Simulation summary

| formula | symmetry | system | functional | remark | isotropic hyperfine coupling constant of ¹⁷⁷Hf [MHz] | ¹⁷⁷Hf anisotropic hyperfine parameter b (A∥ = a + 2b) [MHz] |
|---|---|---|---|---|---|---|
| o-hafnium(IV) oxide | No. 29 | complex of a N-on-O substitution and a F-on-O substitution, charge +1, spin 1/2, on the O site with 3 Hf at a mean 2.10 Å and the O site with 3 Hf at a mean 2.10 Å, about C1 symmetry, nucleus: Hf with 6 O at 2.03 to 2.28 Å and 1 N at 2.20 Å, 2.2 Å from the atom with the most spin | HSE06 | the electron may be partly the host's own; the isotropic part lacks core polarization | -20.4 | -0.45 |
| HfZrO4 (hafnium zirconate) | No. 7 | complex of a W-on-Hf substitution and a Mg-on-Hf substitution, polar orthorhombic phase, Hf and Zr in alternate (001) planes, charge +1, spin 1/2, about C1 symmetry, nucleus: Hf with 7 O at 2.02 to 2.28 Å, 2.28 Å from the atom with the most spin | HSE06 | the isotropic part lacks core polarization | -14.7 | -0.85 |